Simulation summary

## MgSr₃N (space group Pm-3m)
PET-MAD-S 1.6 (machine-learned potential) results
ΔHf: -0.37 eV per atom

## PbGeSi (space group C2/m), on the lattice of SnGeSi
vdW-DF-cx results
D(E) averaged from about 0.2 eV below to about 0.2 eV above EF: 0.105 states/eV per atom

## Mg2WCu3 (space group P4/mmm)
SOGGA results
remark: without LO-TO splitting
maximum zone-center phonon frequency (no LO-TO splitting): 266 cm^-1

## ordered Mg₂Sn₀.₇₅Ge₀.₂₅ (space group Pm-3m)
WC results
remark: doubtful: it includes the strain energy of another functional's geometry
ΔH_mix relative to Mg₂Ge (Fm-3m) and Mg₂Sn (Fm-3m): 10.85 meV/atom

## AgCuY₂C (space group P4/mmm)
HSE results
remark: without LO-TO splitting
maximum zone-center phonon frequency (no LO-TO splitting): 627 cm^-1

## MgGeP2 (space group I-42d)
r2SCAN+D3(BJ) results
lowest optical-branch frequency at the BZ center (negative for an imaginary mode): 112.6 cm^-1
average electronic part of the relative permittivity: 8.338
direction-averaged n(0): 2.888

## IrAg2CuAl4 (space group P3m1), +0.8% uniaxial strain along [11-20]
r2SCAN+rVV10+SOC results
theoretical Eg: 0.00 eV

## Sn3S2Se (space group Immm)
r²SCAN results
remark: without LO-TO splitting
maximum zone-center phonon frequency (no LO-TO splitting): 188 cm^-1

## magnesium cyanamide (MgCN₂) (space group R-3m)
HSE results
V/N: 10.9 Å³/atom

## CuAgF₆ (space group R-3)
HISS results
lowest optical-branch frequency at the BZ center (negative for an imaginary mode): 119.3 cm^-1

## Y3S2 (space group R-3m)
HSE results
remark: without LO-TO splitting
maximum zone-center phonon frequency (no LO-TO splitting): 296 cm^-1

## ZnRuPtZr (space group F-43m)
r²SCAN results
remark: without LO-TO splitting
maximum zone-center phonon frequency (no LO-TO splitting): 209 cm^-1

## Pt₃GeSi₂ (space group Cm)
r2SCAN+rVV10 results
D(E) averaged from about 0.2 eV below to about 0.2 eV above EF: 0.359 states/eV per atom

## GaB₃As₂BiSb (space group Cm)
HSE results
V/N: 18.7 Å³/atom

## Mo₂Nb₂Se₅Te₃ (space group P3m1)
revTPSS results
remark: doubtful: it includes the strain energy of another functional's geometry
ΔHf: -0.60 eV per atom

## InIr₂Hf (space group I4/mmm)
GGA-PBEsol results
bulk resistivity at room temperature: 7.4 μΩ·cm